AlB2O6Y (R-3) was studied in mBEEF, where its ΔE_f equals -3.21 eV atom⁻¹.

Within r²SCAN, V12PbAs3 (Fm-3) is found to have a ΔE_f of -0.34 eV atom⁻¹.